Calculated properties

At the DFT-PBEsol level, Mg2CdZnS4 (P3m1) (+2.4% biaxial strain in the (0001) plane, other dimensions held) shows a CBM effective mass of 0.20 m₀.
At the DFT (r2SCAN) level, CaSe (Pm-3m) shows a CBM effective mass of 0.47 m₀.
At the rVV10 level, monoclinic C$_{10}$H$_{8}$N$_{2}$ (P2$_{1}$/c, No. 14) shows a CBM effective mass of 4.77 m₀.
At the TASK level, HfPoSe4 (P2/m) (remark: doubtful) shows a CBM effective mass of 0.35 m₀.